Computed values

crystal, symmetry, functional, result
Mg2ScNbN4, P2/m, r²SCAN, E above hull 33 meV atom⁻¹; cohesion energy 5.57 eV atom⁻¹; density ρ 4.71 g/cm3
YCo2ZnGe2, P-3m1, r²SCAN, worst-axis ρ_0λ 34.1 ×10⁻¹⁶ Ω m²
Cs₂AgF₃, C2/c, HSE06, calculated energy band gap 4.36 eV
TiZn₂In, P4/mmm, r²SCAN, worst-axis ρ_0λ 16.1 ×10⁻¹⁶ Ω m²
Y3Pd2Si4, C2/m, r²SCAN, reflection dip wavelength λ_dip 440 nm; reflectivity at the dip wavelength 35 %
BaLa₂CuS₄, Cmcm, r²SCAN+rVV10, unscreened intraband plasma energy 2.11 eV; smallest principal Drude plasma energy ħω_p 1.11 eV; lowest plasmon frequency 1.26 eV; optical transparency window width ΔE above the plasmon 0.65 eV; solar absorptance at zero transmittance 74 %; fraction of daylight transmitted by a 10-nm-thick film 83 %
Tl3NdDy2Te6, C2/m, r²SCAN+rVV10, minimum dysprosium–tellurium bond distance d_min 3.08 Å; minimum neodymium–tellurium bond distance d_min 3.16 Å; minimum thallium–tellurium bond distance d_min 3.39 Å
Na₂Cu₂(P₂O₇)F₂, C2/c, HSE06, calculated energy band gap 4.47 eV